{"compound": "alpha-Al2O3", "space_group": "R-3c, no. 167", "system": "V_O-Ca_Al associate, charge +2, spin 1/2, about C1 symmetry, nucleus: Al with 6 O at 1.84 to 2.02 Å, 2.02 Å from the atom with the most spin", "method": "r2SCAN on HSE06 geometries", "quadrupole coupling eQVzz/h of ²⁷Al [MHz]": 2.71, "net spin on the atom (in its Voronoi cell) [electrons]": -0.005}